| Compound | System | Functional | Remark | min. d(O–Hf), adsorbate O to surface Hf [Å] | min. d(C–O), adsorbate C to surface O [Å] | Largest change in C–O bond distance upon adsorption [Å] | Largest change in C–H bond distance upon adsorption [Å] |
|---|---|---|---|---|---|---|---|
| adsorption structure of HCHO on bare, non-hydroxylated m-HfO2(-111) | intact molecule, surface coverage 0.76 nm^-2 | r2SCAN+rVV10 | a bond of the surface opens | 1.96 | 1.45 | 0.158 | -0.013 |